Calculated properties

## RbCsTeF₆ in P3, no. 143, +0.5% biaxial strain in the (0001) plane
r2SCAN results
remark: without LO-TO splitting
highest phonon wavenumber at q = 0 (without LO–TO splitting): 523 cm⁻¹

## In₂Sc₃YN₆ in P3m1, no. 156, +3% biaxial strain in the (10-10) plane
r2SCAN results
E_strain: 26.89 meV per atom
average in-plane normal stress (+ tensile, − compressive): 10.99 GPa

## GaInMo₂O₈ in Imm2, no. 44
r2SCAN results
near-Fermi-level density of states (DOS, window half-width ≈ 0.4 eV): 0.238 states/eV per atom
spin polarization around the Fermi energy: 79.08 %
frequency of the highest optical mode at Γ in the computed cell: 742.3 cm⁻¹
highest spin magnetic moment among all atomic sites: 0.897 μ_B
mixing enthalpy with respect to I41md MoGaO₄ and I41md MoInO₄: 14.43 meV per atom

## Cd₂BeO₃ in Imm2, no. 44
HSE06 results
calculated smallest direct gap: 1.919 eV

## monoclinic wolframite-type cupric tungstate, +3% biaxial strain in the (010) plane
PBEsol results
remark: not the ground state; doubtful: two programs disagree under PBEsol
near-Fermi-level density of states (DOS, window half-width ≈ 0.4 eV): 0.257 states/eV per atom
spin polarization around the Fermi energy: -24.24 %
E_strain: 9.682 meV per atom
average in-plane normal stress (+ tensile, − compressive): 4.840 GPa

## WMo3C4 in Pmm2
r2SCAN results
E_form: -0.22 eV atom⁻¹

## CaRhNi in Imma
PET-OMat-S (machine-learned potential) results
mean atomic volume: 16.6 Å^3/atom

## Zn₂LiNaK₂Te₄ in C222, no. 21
r²SCAN+D3(BJ)-ATM results
mean electronic dielectric constant ε_∞: 5.598
orientationally averaged refractive index in the long-wavelength limit: 2.366

## Tl3H2F in Immm, at 1.5 GPa
HSE06 results
near-Fermi-level density of states (DOS, window half-width ≈ 0.2 eV): 0.256 states/eV per atom

## CuYS₂ in R3̄m, no. 166
r2SCAN results
density: 3.534 g/cm3
average nearest-neighbor distance: 2.273 angstrom
unit-cell parameter a: 4.084 angstrom
c lattice constant: 21.13 angstrom
first-shell ⟨d⟩ at the S site: 2.116 angstrom

## Ti₂RuBe in P4/mmm, no. 123
r2SCAN results
near-Fermi-level density of states (DOS, window half-width ≈ 0.4 eV): 0.408 states/eV per atom

## AlPt₆Sc in P4/mmm, no. 123
HSE06 results
mean atomic volume: 15.1 Å^3/atom

## WCu2Al in P4/mmm
r2SCAN results
mean atomic volume: 13.1 Å^3/atom

## Pt₂TiS₂Se₄ in P3m1, no. 156, -0.5% biaxial strain in the (0001) plane
rVV10 results
mean atomic volume: 21.3 Å^3/atom

## LuNaO₂ in P6₃/mmc, no. 194, +2% uniaxial strain along [1-100], other dimensions held
r2SCAN results
average nearest-neighbor distance: 2.309 angstrom
shortest O–neighbor distance in the first coordination shell: 2.240 angstrom
largest O–ligand distance in the first coordination shell: 2.568 angstrom

## Ga₃PAsSb in Imm2, no. 44
PBEsol results
arithmetic mean of the Voigt and Reuss shear moduli: 40.25 GPa
VRH Young's modulus: 100.5 GPa
Poisson's ratio (Voigt–Reuss–Hill average): 0.248
empirically predicted hardness H_V: 6.077 GPa
polycrystalline P-wave velocity: 4.842 km/s

## Mg₂SSe in P4̄m2, no. 115
r2SCAN results
unit-cell parameter a: 4.100 angstrom
c lattice constant: 5.787 angstrom
density: 2.725 g/cm3
average nearest-neighbor distance: 2.488 angstrom
shortest S–neighbor distance in the first coordination shell: 2.467 angstrom
largest S–ligand distance in the first coordination shell: 2.467 angstrom

## SnPd₂Au in I4̄m2, no. 119
LDA results
E_form: -0.36 eV atom⁻¹

## AlB₄N₅ in I4̄m2, no. 119
PET-MAD-S 1.6 (machine-learned potential) results
E_form: -1.22 eV atom⁻¹

## In₂MgGeN₄ in I4̄2m, no. 121
PBEsol results
m_e*: 0.11 m0

## Zn₇MgGe₄ in P4̄3m, no. 215
N12-SX results
calculated band gap E_g: 0.00 eV

## Co₂Mn₂YLaP₄ in C222, no. 21
PBEsol results
remark: without LO-TO splitting
highest phonon wavenumber at q = 0 (without LO–TO splitting): 432 cm⁻¹

## Ga₃InAs₂SbP in Pm, no. 6
LDA results
mean atomic volume: 24.3 Å^3/atom

## PdTl₂Cl₃Br in Amm2, no. 38
MACE-MPA-0 (machine-learned potential) results
arithmetic mean of the Voigt and Reuss shear moduli: 5.48 GPa
VRH Young's modulus: 14.09 GPa
Poisson's ratio (Voigt–Reuss–Hill average): 0.285
polycrystalline P-wave velocity: 1.955 km/s
speed of sound (shear waves, polycrystal): 1.072 km/s
Debye temperature from elastic wave velocities: 108.9 K